First-principles data

Formula  Case  Theory  Remark  ⁶⁷Zn C_Q [MHz]
Ga-Zn-O in the amorphous phase (Ga:Zn at. ratio 1:5)  Zn atom (bonded to 4 O at 1.96 to 2.03 Å) (the higher in coupling of 2 such), pristine, quenched model 1  HSE06 on r²SCAN geometries  such values missed their lab check; a learned potential made the glass  43.9